First-principles data

LAK on r2SCAN geometries gives an O atom (bonded to 2 In, 1 Ga and 1 Zn; 3.77 Å from the defect) at interstitial H (charge -1; as H on metal; nearest metals Zn at 1.6 Å, Zn at 1.7 Å, Ga at 2.5 Å, Ga at 2.8 Å and In at 3.5 Å) in amorphous InGaZnO4 (remark: such values missed their lab check; a learned potential made the glass; usually not the lowest form at this charge; includes a lasting rearrangement of the glass) a ¹⁷O quadrupole coupling constant (C_Q) of 3.22 MHz.